{"formula": "fluorinated (101̄0) facet of wurtzite-phase ZnO carrying 11.9 F per square nanometre", "case": "ligand transfer F* + Sn(acac)2 → acac* + SnF(acac), which hands acac to a top Zn atom (originally bonded to 4 F and 1 O), 1.34 nm² cell", "xc": "HSE06-D3(BJ)//r²SCAN+rVV10", "remark": "not checked against measurements; the product has a lower form; the surface is metastable, as it has a lower form", "reaction energy (from the separated reactants to the separated products) [eV]": -0.32, "desorption energy of the gaseous product [eV]": 1.78}
{"formula": "MoO₂Br(a) → MoO₂(a) + Br(a) on the Mo(111) facet", "xc": "rev-vdW-DF2", "remark": "this method puts whole depositions too far uphill", "reaction energy (each species adsorbed separately) [eV]": -0.20}
{"formula": "amorphous TiO₂ with 4.1 OH/nm²", "case": "reaction O-H* + Ru(cymene)(chd) → O-Ru(cymene)(chd·H)* (Ru(cymene)(chd) = (1,3-cyclohexadiene)(p-cymene)ruthenium), 1.46 nm² cell", "xc": "rev-vdW-DF2//r²SCAN+rVV10", "remark": "not checked against measurements; one patch of a glass that a learned potential made", "reaction energy (from the separated reactants to the adsorbed products) [eV]": -1.55}
{"formula": "amorphous Al₂O₃ with 7.2 OH/nm²", "case": "reaction O-[C3H9Si]* + MoOF4 → O-MoOF3* + [C3H9Si]F at a full inhibitor layer of (dimethylamino)trimethylsilane (bound by SiMe3(NMe2) + H* → SiC3H9* + C2H7N; 2.7 per nm²), 1.11 nm² cell", "xc": "r²SCAN+rVV10", "remark": "not checked against measurements; one patch of a glass that a learned potential made; the slab has a lower form", "reaction energy (from the separated reactants to the adsorbed products) [eV]": -1.38, "reaction energy (from the separated reactants to the separated products) [eV]": -0.98}